Computed values

- tetragonal YSi2, substitutional As on the Si site, 1 in 20: LDA mean density of states in a window of roughly ±0.4 eV centred on EF 0.432 states/eV per atom
- Ta3Mo5 [Cmmm]: HSE06 mean density of states in a window of roughly ±0.4 eV centred on EF 0.466 states/eV per atom